Computed values

MgPb2SnSe4 (space group C2/m, no. 12) / HSE06 / V/N: 26.6 Å^3/atom
Ir2SnGe (space group P-6m2), 3 + 3 superlattice / r²SCAN / E_form: -0.24 eV atom⁻¹
MoMnCoGa (space group F-43m, no. 216) / vdW-DF-cx / net magnetization: 0.22 μ_B/atom
1T-VTe2 / r2SCAN+D3(BJ) / D_calc: 6.622 g/cc / mean NN distance: 2.708 angstrom / a-axis length: 3.700 angstrom / c: 6.474 angstrom / mean V–neighbor distance (6 nearest neighbors): 2.708 angstrom; vs measured: a = 3.689, c = 6.405 Å (CdI2 type)
LaScPd2Ga2 (space group P-3m1, no. 164) / rMS-RPBEl (remark: doubtful: it includes the strain energy of another functional's geometry) / E_form: -0.91 eV atom⁻¹
MnMoIr6 (space group P-6m2, no. 187), 1 + 1 superlattice / r²SCAN / near-Fermi-level density of states (DOS, window half-width ≈ 0.4 eV): 0.735 states/eV per atom / spin polarisation in the vicinity of the Fermi level: 37.36 % / largest local spin magnetic moment μ_spin: 3.512 μB
PtRhCo8 (space group P4/m, no. 83), 1 + 1 superlattice / SOGGA / near-Fermi-level density of states (DOS, window half-width ≈ 0.4 eV): 1.222 states/eV per atom / spin polarisation in the vicinity of the Fermi level: -47.59 % / largest local spin magnetic moment μ_spin: 1.707 μB
V3Mo3Si2 (space group R-3, no. 148), 2 + 2 superlattice / LDA / near-Fermi-level density of states (DOS, window half-width ≈ 0.4 eV): 0.528 states/eV per atom